DFT results

lanthanum nickel iridium silicide (La2NiIrSi2) (Imm2) by r²SCAN with spin-orbit coupling → mean spin-splitting energy ⟨ΔE⟩ at EF (r²SCAN) 122 meV